DFT results

Pca2₁ HfO2 with La on 6.25% and Nb on 6.25% of the cation sites, (001) film with ε_xx = ε_yy = 0% in the film plane, one Hf28La2Nb2O64 SQS supercell, homogeneous reversal via space group Pbcm, O atoms traversing the cation planes; r2SCAN+rVV10 (remark: not checked against measurements); energy barrier for polarization reversal: 150.9 meV per formula unit; energy difference between the reversed and initial states at fixed dopant positions: 1.8 meV per formula unit; switched charge density along c divided by two (P_s): 68.5 μC/cm2
wurtzite AlN:Mg,Hf (25 cation% Mg, 25 cation% Hf, substituted only in every second basal plane), unstressed, Al24Mg12Hf12N48 simulation cell, polarization switching of 48 f.u. along the lowest unconstrained path identified; LDA (remark: not checked against measurements); energy barrier for polarization reversal: 21.0 meV per formula unit
wz-ZnO with a cation-site Mn concentration of 16.7%, zero stress, single Zn40Mn8O48 SQS, lowest-energy unconstrained switching path found, 48 f.u. reversed; PBEsol (remark: not checked against measurements; a structure has almost no gap, so the k-mesh may be too coarse; an electronic state is unsure); energy barrier for polarization reversal: 56.3 meV per formula unit
Zn-doped polar orthorhombic ZrO2 (Pca2₁) with Zn on 3.12% of cation sites and charge-compensating vacancies on 1.56% of O sites, biaxially strained (-2%) (001) film, single Zr31ZnO63 SQS, coherent polarization reversal by exchange of the polar and nonpolar spacer layers; r2SCAN (remark: not checked against measurements); energy barrier for polarization reversal: 47.5 meV per formula unit; energy difference between the reversed and initial states at fixed dopant positions: 24.7 meV per formula unit; switched charge density along c divided by two (P_s): 54.9 μC/cm2
In-doped polar orthorhombic ZrO2 (Pca2₁) with In on 6.25% of cation sites and charge-compensating vacancies on 1.56% of O sites, (001) thin film, 0% epitaxial strain, one Zr30In2O63 SQS supercell, lowest unconstrained path found for ferroelectric switching of 32 f.u.; HSE06 on r2SCAN+rVV10 geometries (remark: not checked against measurements; its saddle is one of uniform reversal); energy barrier for polarization reversal: 31.0 meV per formula unit
polar orthorhombic (Pca21) HfO2 with Sn on 6.25% of the cation sites, biaxially strained (0%) (111) film, single Hf30Sn2O64 SQS, coherent polarization reversal by exchange of the polar and nonpolar spacer layers; LDA (remark: not checked against measurements); energy barrier for polarization reversal: 100.2 meV per formula unit; energy difference between the reversed and initial states at fixed dopant positions: 0.0 meV per formula unit; switched charge density along c divided by two (P_s): 55.7 μC/cm2
Pca2₁ HfO2 with Sc on 12.5% and W on 6.25% of the cation sites, zero stress, single Hf26Sc4W2O64 SQS, lowest-energy unconstrained switching path found, 32 f.u. reversed; LDA (remark: not checked against measurements); energy barrier for polarization reversal: 43.7 meV per formula unit
Pca2₁ HfO2 with Y on 6.25% and Ta on 6.25% of the cation sites, (001) thin film, 0% epitaxial strain, one Hf28Y2Ta2O64 SQS supercell, lowest unconstrained path found for ferroelectric switching of 32 f.u.; r2SCAN (remark: not checked against measurements); energy barrier for polarization reversal: 39.0 meV per formula unit